Simulation summary

HSE06+D3(BJ) predicts that hexagonal Sb<sub>2</sub>Te (+3% axial strain in the [11-20] direction) has a cell volume per atom of 29.8 Å3/atom.
r²SCAN gives kesterite Cu<sub>2</sub>ZnGeTe<sub>4</sub> an E<sub>f</sub> of -0.24 eV/atom.
PET-OMat-S (machine-learned potential) gives trigonal In<sub>3</sub>Au<sub>2</sub>Co<sub>2</sub>Sb<sub>3</sub> (space group P3m1) an elastic constant C<sub>44</sub> of 27.28 GPa, an isotropic Poisson ratio (VRH) of 0.353, a longitudinal wave speed c<sub>L</sub> in a polycrystal of 3.362 km/s, a polycrystalline shear wave velocity of 1.603 km/s and a Debye temperature from elastic constants of 192.6 K.
vdW-DF3-opt1 predicts that monoclinic C<sub>4</sub>Cl<sub>6</sub> (space group C2/m) (at 3 gigapascals) has a hole effective mass m<sub>h</sub>* harmonically averaged over directions of 1.260 m₀.
PBEsol gives tetragonal Ti<sub>2</sub>Mn<sub>2</sub>VNiAl<sub>2</sub> (space group P-4m2) (remark: doubtful) an E<sub>f</sub> of -0.30 eV/atom.
PBEsol predicts that Sc2SbPO6 (space group R3m) has an E<sub>f</sub> of -2.54 eV/atom.
rVV10 predicts that Sn2GeZnS4 (space group Pm) has a calculated band gap of 0.66 eV.
MGGAC predicts that orthorhombic TiIrSi (space group Pnma) has a calculated band gap of 0.00 eV.
HSE06 gives BeP2 (space group P21/c) (-0.5% biaxial strain in the (010) plane) a calculated direct gap E<sub>g</sub>,dir of 1.761 eV, a strain energy of 0.548 meV/atom and an average in-plane normal stress (+ tensile, − compressive) of -1.062 GPa.
rev-vdW-DF2 predicts that hexagonal SnSTe (space group P-6m2) has a cell volume per atom of 26.1 Å3/atom.
r²SCAN predicts that trigonal MoRu<sub>6</sub>Co<sub>3</sub> (space group P3m1) (biaxially strained by +1% in the (10-10) plane) has a cell volume per atom of 13.2 Å3/atom.
PBEsol gives TaW3 (space group Immm) (+3% biaxial strain in the (100) plane, other dimensions held) a calculated band gap of 0.00 eV.
HSE06 predicts that rhombohedral Pb<sub>2</sub>TiBiSe<sub>6</sub> (space group R-3) (remark: doubtful: the average over energy may be far from the value at the Fermi level itself, and can even change the other way) has a DOS within ~0.2 eV of E<sub>F</sub> of 0.406 states/eV per atom.
PET-OMAD-S+D3(BJ) (machine-learned potential) predicts that 2H-BaNiO3 (space group P63/mmc) ((11-20) biaxial strain, ε = -2%) has a strain energy of 6.977 meV/atom and an average in-plane normal stress (+ tensile, − compressive) of -4.636 GPa.
PBEsol predicts that monoclinic Na<sub>5</sub>HF<sub>4</sub> (space group C2/m) (biaxially strained by -0.5% in the (010) plane) has a strain energy of 0.306 meV/atom and an average in-plane normal stress (+ tensile, − compressive) of -0.462 GPa.
HSE06 predicts that cubic Cs<sub>2</sub>TlAlCl<sub>6</sub> (space group Fm-3m) (biaxially strained by -0.75% in the (111) plane) has a calculated band gap of 4.82 eV.
LDA predicts that hexagonal LuAg<sub>2</sub> (space group P6/mmm) has a DOS within ~0.2 eV of E<sub>F</sub> of 0.629 states/eV per atom and a ⟨v<sub>F</sub>⟩ of 5.739 10⁵ m/s.
evGW0@PBEsol predicts that Na2H4InO4Br (space group P4/nmm) (on the lattice of Na2H4InO4Cl) has a calculated direct gap E<sub>g</sub>,dir of 6.147 eV.
rev-vdW-DF2 gives tetragonal Sr<sub>2</sub>NiO<sub>2</sub>Br<sub>2</sub> (space group I4/mmm) (in the ferromagnetic phase) a lattice parameter a of 3.911 Å, a cell length c of 17.94 Å, a crystallographic density D<sub>x</sub> of 5.153 g cm⁻³ and a mean nearest-neighbour distance of 2.476 Å.
r2SCAN+rVV10 gives O1-NiO2 (space group P-3m1) (+2.25% shear strain between [11-20] and [1-100]) (remark: doubtful) a hole effective mass m<sub>h</sub>* harmonically averaged over directions of 3.080 m₀.
PBEsol gives cubic Ba<sub>2</sub>SrCoSe<sub>6</sub> (space group Fm-3m) a net magnetic moment μ of 0.07 μB/atom.
SevenNet-l3i5 (machine-learned potential) gives monoclinic FeAuBi<sub>4</sub> (space group P2/m) an E<sub>f</sub> of 0.11 eV/atom.
MACE-MPA-0 (machine-learned potential) predicts that Zr2Ta5 (space group I4/mmm) has an E<sub>f</sub> of 0.04 eV/atom.
r²SCAN predicts that KVF2Cl2 (space group P4/mmm) has a DOS within ~0.2 eV of E<sub>F</sub> of 0.366 states/eV per atom, a spin polarisation near the Fermi level of 100 % and a maximum atom-resolved spin moment of 1.856 μ_B.
PBEsol gives Ag (space group Im-3m) (at 5 GPa) a DOS within ~0.2 eV of E<sub>F</sub> of 0.271 states/eV per atom and a ⟨v<sub>F</sub>⟩ of 13.95 10⁵ m/s.
HSE06 gives orthorhombic Fe<sub>2</sub>Pt<sub>7</sub> (space group Fmmm) a net magnetic moment μ of 1.13 μB/atom.
r2SCAN+rVV10 gives monoclinic ordered MoTe<sub>1.75</sub>Se<sub>0.25</sub> (space group Cm) (-3.6% biaxial strain in (100), no Poisson relaxation) a mean nearest-neighbour distance of 2.653 Å, a shortest Te nearest-neighbour distance of 2.693 Å and a maximum distance from Te to its first-shell neighbors of 2.706 Å.
PBEsol gives NiGaSe2 (space group Pmm2) a DOS within ~0.4 eV of E<sub>F</sub> of 0.605 states/eV per atom and an energy per atom referenced to the I-42d atomic arrangement of -4.743 meV/atom.
r²SCAN gives 2H-SrNiO<sub>3</sub> (at 9 gigapascals) a calculated band gap of 1.56 eV.
AM05 gives Li2PbSnS2Se2 (space group P-42m) (P2 order with 67% unlike pairs) (remark: doubtful: it includes the strain energy of another functional's geometry) an energy per atom referenced to the C2 atomic arrangement of 10.93 meV/atom.
MACE-MPA-0 (machine-learned potential) gives trigonal RhSn<sub>4</sub> (space group P3<sub>1</sub>21) (biaxially strained by +2% in the (11-20) plane) a cell volume per atom of 24.0 Å3/atom.
HSE06 gives tetragonal TaTcIrGa (space group P4<sub>2</sub>/mmc) (at the lattice parameters of TaTcIrAl) a calculated band gap of 0.00 eV.